First-principles data

Ta3S5Te, sheet, +2% biaxial strain in its plane / LDA (remark: doubtful) / near-Fermi-level density of states (DOS, window half-width ≈ 0.2 eV) 0.348 states/eV per atom